DFT results

Y3Sc2SiTe5 (C2/m, #12) was studied in HSE (remark: doubtful: it includes the strain energy of another functional's geometry), where its formation energy referenced to the C2/m phases of Sc5SiTe5 and Y5SiTe5 equals 12.26 meV per atom.